Simulation summary

## (010)-oriented YF3 surface, ligand transfer F* + BCl3 → Cl* + BFCl2, which hands Cl to a top Y atom (originally bonded to 8 F), 1.66 nm² surface cell
transition-state theory on RPBE//r2SCAN+rVV10 results
remark: r2SCAN+rVV10 missed its lab check on barriers; a lower path may exist; the products lie above the transition state; the saddle may be that of another motion
lg(r/s⁻¹) per free surface site at 250 °C, starting from the gas at a pressure of 1 Torr: -5.0
lg(r/s⁻¹) per free surface site at 350 °C, starting from the gas at a pressure of 1 Torr: -4.1